Simulation summary

When Sc3Pd2Sn4 (P-6) is calculated with AM05, the computed energy band gap is 0.00 eV. When ordered Mg0.4Hg0.6Se0.8Te0.2 (Imm2) is calculated with HSE06, the computed energy band gap is 0.72 eV. We ran LDA+U on YFeC2 (Amm2) and found that its computed energy band gap is 0.00 eV. When Na2SiMoN4 (I-4) is calculated with DD-RSH-CAM, the computed energy band gap is 4.23 eV. When CaTeO3 (P21/c) (on the lattice of SrTeO3) is calculated with HSE06, the computed energy band gap is 4.95 eV. When BaLi2Ga (R-3m) is calculated with HSE06, the computed energy band gap is 0.00 eV. We ran mBEEF on Ca4Cd2As2BiSb (Cm) and found that its computed energy band gap is 0.78 eV. When CaNb2In4 (I4/mmm) is calculated with HISS, the computed energy band gap is 0.00 eV.